With PBEsol on HSE06 geometries, we obtain for the aluminum–vacancy complex (Al_Zr–Vac_O) in monoclinic zirconium oxide (charge 0, spin 1/2, on the O site with 3 Zr at a mean 2.09 Å, about C1 symmetry, nucleus: Zr with 7 O at 2.07 to 2.29 Å, 3.4 Å from the atom with the most spin) (remark: not checked against measurements) a ⁹¹Zr nuclear quadrupole coupling constant (NQCC) of -26.3 MHz.
Calculations on an O atom (bonded to 2 Ga and 1 Zn; 2.69 Å from the defect) at an O vacancy holding one H (charge +1; as H on metal; the missing O was bonded to 1 In and 2 Ga; nearest metals Ga at 1.6 Å, Ga at 2.8 Å, In at 2.8 Å, In at 2.9 Å and Zn at 3.2 Å) in amorphous In-Ga-Zn-O (In:Ga:Zn = 1:2:1) with r²SCAN (remark: such values missed their lab check; a learned potential made the glass) yield a C_Q(¹⁷O) of 5.35 MHz and an EFG asymmetry parameter η of 0.56.